DFT results

Calculations on ScPtSi in Pnma with revTPSS yield an atomic volume of 16.3 Å³/atom.

With DFT-r2SCAN, we obtain for Ba2MgIrO6 in Fm-3m a magnetization of 0.00 T.

Calculations on MnFeHfN₃ in Pm with DFT-r2SCAN yield a site magnetic moment (max.) of 3.38 μB, a magnetization of 0.00 T, a modulus of the electron spin polarization P(EF) of 100 % and a ferromagnetic stabilization energy relative to the lowest competing magnetic order of -396 meV per magnetic atom.

Calculations on Ba2Nb2O5 in Cmcm with DFT-r2SCAN yield an atomic volume of 15.1 Å³/atom.